DFT results

We ran r2SCAN on the (100) Na4GaI5 surface [C2/m, No. 12] (13.1 Å thick layer) and found that its IP is 5.14 eV.
We ran optPBE-vdW on the (010) double perovskite La2NiTiO6 surface (5.5 Å thick layer) and found that its IP is 4.60 eV.
We ran LDA on the (001) scheelite-type ScVO4 surface [I41/a, No. 88] (7.9 Å thick layer) and found that its IP is 8.13 eV.
When a sheet of ZrTeSe4 [C2/m] (1 layer) is calculated with r²SCAN+rVV10, the IP is 5.83 eV.
We ran HISS on a two-dimensional structure of ZrSn3Se8 [P2/m, No. 10] (2L) and found that its IP is 6.93 eV.
When the (010) surface of BaC2 [C2/c] (9.4 Å film) is calculated with HSEsol, the IP is 4.84 eV.
When the (110) AgAt surface [F-43m, No. 216] (7.0 Å thick layer) is calculated with optB86b-vdW, the IP is 5.44 eV.
We ran r2SCAN on the (11-20) Na2Li2CaBi2 surface [R-3m, No. 166] (7.4 Å thick layer) and found that its IP is 3.91 eV.